First-principles data

Formula, Space group, Functional, Result, experiment
SrCl₂F₈, No. 97, r²SCAN shifted to the HSE06 gap, refractive index at 589 nm (across c) 1.61; refractive index at 589 nm (along c) 1.83, -
C₁₂H₁₇BrO₂, No. 2, r²SCAN+rVV10 shifted to the HSE06 gap, refractive index at 589 nm (at 45° from c) 1.64; refractive index at 589 nm (at 50° from b) 1.65; refractive index at 589 nm (at 46° from c) 1.74, -
FePd₃O₆, No. 65, r²SCAN+U shifted to the HSE06 gap, refractive index at 589 nm (along a) 3.88; refractive index at 589 nm (along b) 4.71; refractive index at 589 nm (along c) 3.74, -
CsAlSnF6, Cm, r²SCAN shifted to the HSE06 gap, refractive index at 589 nm (at 16° from c) 1.56; refractive index at 589 nm (along b) 1.58; refractive index at 589 nm (at 16° from a) 1.59, -
ZnVF₅, No. 14, r²SCAN+U shifted to the HSE06 gap, refractive index at 589 nm (along c) 1.51; refractive index at 589 nm (perpendicular to the bc plane) 1.57; refractive index at 589 nm (along b) 1.58, -
NH4MnPO4·H2O, Pmn21, r²SCAN+U+rVV10 shifted to the HSE06 gap, refractive index at 589 nm (along a) 1.62; refractive index at 589 nm (along b) 1.60; refractive index at 589 nm (along c) 1.63, -
Ba₅Sb₂O₂, No. 123, r²SCAN+rVV10 shifted to the HSE06 gap, refractive index at 589 nm (across c) 2.89; refractive index at 589 nm (along c) 2.99, -
MnWO₄ (manganese tungsten oxide), No. 15, r²SCAN+U shifted to the HSE06 gap, refractive index at 589 nm (along b) 2.12; refractive index at 589 nm (perpendicular to the ab plane) 2.26; refractive index at 589 nm (along a) 2.42, "MnWO4 (huebnerite, P2/c): refractive index 2.22 (at 589 nm)"
ZnAl2Te4, I-4, r²SCAN+rVV10 shifted to the HSE06 gap, refractive index at 589 nm (across c) 2.96; refractive index at 589 nm (along c) 2.98, -
C₆H₆O₇, No. 19, r²SCAN+rVV10 shifted to the HSE06 gap, refractive index at 589 nm (along a) 1.71; refractive index at 589 nm (along b) 1.56; refractive index at 589 nm (along c) 1.56, -
Sr₂ZnBiSb, No. 36, r²SCAN shifted to the HSE06 gap + SOC, refractive index at 589 nm (along a) 4.08; refractive index at 589 nm (along b) 4.19; refractive index at 589 nm (along c) 4.42, -
Fr2LiGa3F12, R-3m, r²SCAN shifted to the HSE06 gap, refractive index at 589 nm (across c) 1.50; refractive index at 589 nm (along c) 1.51, -
C₆H₁₃InO₃, No. 1, r²SCAN+rVV10 shifted to the HSE06 gap, refractive index at 589 nm (at 30° from b) 1.59; refractive index at 589 nm (at 38° from a) 1.61; refractive index at 589 nm (at 54° from a) 1.64, -
C₁₂H₈Br₂N₄Ni, No. 2, r²SCAN+rVV10 shifted to the HSE06 gap, refractive index at 589 nm (at 4° from a) 1.67; refractive index at 589 nm (nearly perpendicular to the ac plane) 1.99; refractive index at 589 nm (nearly perpendicular to the ab plane) 2.03, -
CrSeS, No. 186, r²SCAN+rVV10 shifted to the HSE06 gap, refractive index at 589 nm (across c) 4.67; refractive index at 589 nm (along c) 3.88, -
K₃Bi₅Cu₂S₁₀, No. 58, r²SCAN shifted to the HSE06 gap + SOC, refractive index at 589 nm (along a) 3.66; refractive index at 589 nm (along b) 4.09; refractive index at 589 nm (along c) 3.76, -